Within r2SCAN+D3(BJ)-ATM, Br incorporated on the Se sublattice (Br(Se)) in ordered MoSe₀.₅Te₁.₅ (space group P3m1) (1 in 4) (remark: doubtful) is found to have a net magnetic moment of the simulation cell (spin only) of 0.001 μB and a largest atomic spin magnetic moment of 0.000 μB.